CaCuBi, thin (110)-oriented layer, thickness ≈ 9 Å, Mg substituted for the outermost Ca | PBEsol | electron affinity (EA): 3.92 eV
GaSe, Te substituting for Se (site 1 of 3) in a sheet, 1 in 18 | PBEsol | electron affinity (EA): 3.65 eV
Cs<sub>3</sub>AgF<sub>4</sub> in Immm, (100) surface plane, d<sub>slab</sub> = 6.0 Å | HSE06 | electron affinity (EA): 1.42 eV
Ag<sub>2</sub>CdSiSSe<sub>3</sub> in Cm, (010) surface plane, d<sub>slab</sub> = 12.2 Å | HISS | electron affinity (EA): 4.23 eV
Hf2ZrS4Se2 in C2, sheet, 2 layers | HSE06+D3 | electron affinity (EA): 4.99 eV
PbZnSeTe in P3m1, isolated sheet, 1L nanosheet | HSEsol (remark: doubtful) | electron affinity (EA): 4.31 eV
Li<sub>2</sub>O in P4<sub>2</sub>/mnm, (001) surface plane, d<sub>slab</sub> = 4.6 Å | rev-vdW-DF2 | electron affinity (EA): 2.39 eV
Ti2Pt3S5Se5 in Cm, sheet, 1 layer | HSE06+D3(BJ) (remark: doubtful: this k-mesh is coarse for a metal) | electron affinity (EA): 4.90 eV
AlHfNbO6 in P42nm, (100) surface, 9.3 Å film | r2SCAN | electron affinity (EA): 4.89 eV
In<sub>5</sub>PAsSb<sub>3</sub> in Imm2, (010) surface plane, d<sub>slab</sub> = 8.9 Å | HSE06 | electron affinity (EA): 3.82 eV
Sc2Se3 in Fddd, (001) surface, 11.4 Å film | r2SCAN | electron affinity (EA): 4.11 eV
CaTlSCl in R3m, sheet, 1 layer | r2SCAN+rVV10 (remark: doubtful) | electron affinity (EA): 4.02 eV
CaBiO<sub>2</sub>I in Cmcm, (110) surface plane, d<sub>slab</sub> = 10.5 Å | HSE06 | electron affinity (EA): 1.94 eV
BiSeBr, S substituting for Se in a sheet, substitution level 1/12 | HISS (remark: doubtful) | electron affinity (EA): 4.55 eV
In<sub>4</sub>AlP<sub>4</sub>Sb in Imm2, (010) surface plane, d<sub>slab</sub> = 8.4 Å | PBEsol | electron affinity (EA): 4.09 eV
Rb2AuCl in R-3m, (10-10) surface, 8.1 Å film | mBEEF | electron affinity (EA): 2.25 eV
RbAuSeS2 in C2/c, (100) surface, 9.1 Å film | LDA (remark: doubtful: the cells may differ in a second way, such as a distortion that only some of them made, so their differences needn't come from the stated change) | electron affinity (EA): 3.53 eV
KLaSSe in R3m, (11-20) surface, 6.5 Å film | PBEsol | electron affinity (EA): 2.36 eV
Ge<sub>2</sub>O<sub>3</sub>, Se substituting for O in a sheet, substitution level 1/18 | rMS-RPBEl (remark: doubtful) | electron affinity (EA): 2.30 eV
InAl<sub>2</sub>P<sub>2</sub>Sb in P3m1, (11-20) surface plane, d<sub>slab</sub> = 4.1 Å | LDA | electron affinity (EA): 3.89 eV
WMoSTe<sub>3</sub> in P2<sub>1</sub>/m, isolated sheet, 1L nanosheet | r2SCAN+rVV10 (remark: doubtful) | electron affinity (EA): 4.06 eV
pseudo-scheelite CsO<sub>4</sub>I, (001) surface plane, d<sub>slab</sub> = 21.6 Å | HSE03+SOC | electron affinity (EA): 3.88 eV
NaSnBr3, sheet | vdW-DF3-opt1 | electron affinity (EA): 4.20 eV
TiVO<sub>4</sub> in Pmma, (100) surface plane, d<sub>slab</sub> = 7.6 Å | HISS (remark: doubtful) | electron affinity (EA): 6.10 eV